Simulation summary

Compound & Symmetry & Case & Functional & Result \\
\hline
O'3-sodium nickelate & C2/m & - & r²SCAN+U & mean onsite force constant of the sodium atoms 83 N/m; mean onsite force constant of the nickel atoms 376 N/m; mean onsite force constant of the oxygen atoms 202 N/m \\
Ba$_3$SnP$_3$ & P2$_1$/c & - & HSE06 with spin–orbit coupling & σ/τ (undoped, 900 K) 0.0019 ×10¹⁸ per Ω m s \\
BaGaSbS$_4$ & P2$_1$/m & - & r²SCAN and r²SCAN+rVV10 & static ε$_r$ 16 \\
orthorhombic strontium tin oxide & Pnma & negative charge carriers (e⁻) & r²SCAN with spin–orbit coupling & thermoelectric power (TEP) at 900 K with doping of 1e+18 per cubic centimetre -506 μV/K; thermoelectric power (TEP) at 900 K with doping of 1e+19 per cubic centimetre -310 μV/K; thermoelectric power (TEP) at 900 K with doping of 1e+20 per cubic centimetre -134 μV/K \\
BiMnSbO$_6$ & P$\bar{3}$1c & 600 K & r²SCAN+U & lattice thermal conductivity (k$_L$) 3.0 W m⁻¹ K⁻¹; lattice thermal conductivity without isotope scattering 3.0 W m⁻¹ K⁻¹; polycrystalline lattice thermal conductivity (100 nm grain size) 2.6 W m⁻¹ K⁻¹; phononic thermal diffusivity 0.99 mm²/s; volumetric heat capacity at constant volume 3.02 MJ/(m³ K); heat-capacity-weighted relative anharmonic linewidth (% of phonon frequency) 2.5 \\
Ga8As7P & F-43m & electrons & PBEsol on HSE06 bands & 300 K drift mobility 8400 cm² V⁻¹ s⁻¹; weighted mobility (T = 300 K) 170 cm² V⁻¹ s⁻¹; D(300 K) 220 cm²/s; τ$_m$(300 K) 390 fs; acoustic-mode share of the electrical resistance to the nearest 5 per cent 15; 300 K effective mass for conductivity calculations 0.082 mₑ \\
MnTiO3 & R3c & at 600 K & r²SCAN+U & third-order force as a percentage of the second-order force for classical thermal displacements 21; percent of heat-carrying phonon scattering due to four-phonon processes 10; coherence contribution to lattice thermal conductivity in percent 21 \\
Sr$_3$Mn$_2$TiO$_9$ & P$\bar{3}$m1 & - & r²SCAN+U & mean onsite force constant of the strontium atoms 117 N/m; mean onsite force constant of the manganese atoms 401 N/m; mean onsite force constant of the titanium atoms 311 N/m; mean onsite force constant of the oxygen atoms 185 N/m \\